Computed values

According to PBEsol, Li8SeO3 [Pm-3m] (remark: doubtful: the cell and its end members may not have kept one structure) has a mixing enthalpy with respect to Fm-3m Li$_2$O and Fm-3m Li$_2$Se of 170.2 meV/atom.